1. H/Si(100)-(2×1) (1 H per dimer atom) + HCl (2.5 nm⁻²), recoil ejection of Cl from the surface, kick along the outward normal to the Cl atom, which has 1 Cl-Si bond to the surface and is outermost, 1.18 nm² cell at 0 K, one trajectory after a recoil of 4.792 eV, the departing fragment being the kicked atoms with any ligands that hung on them, less any that have broken away: r²SCAN molecular dynamics greatest force pulling the departing fragment back 2.73 eV/Å, rise of the departing fragment at the greatest force 2.12 Å